Simulation summary

Compound, Case, Functional, Remark, Result
As_Si at the (112)[1-10] symmetric tilt grain boundary in C11b MoSi2, one solute atom per 0.82 nm², DFT-r2SCAN, not checked against measurements, "free-surface minus interface segregation energy per solute atom (Rice-Wang, negative = embrittling), with the most stable site on either fracture surface -1.24 eV; solute-induced change in work of separation, with the solute at its most stable site on either fracture surface -0.24 J/m2; FS segregation energy of the solute from a substitutional site in bulk MoSi2, minimum-energy site on either fracture surface (negative = bound) -1.91 eV"
bare Co(0001), "C atom (bonded to 2 H, C and S) of intact adsorbed EtSH, coverage 1.19 per nm²", RPBE ΔSCF on r2SCAN+rVV10 geometries, "its lab check passed, but had no case like this; at best metastable, as a reacted form is lower", "C 1s binding energy (referenced to the Fermi level, calibrated to one measured line) 285.09 eV"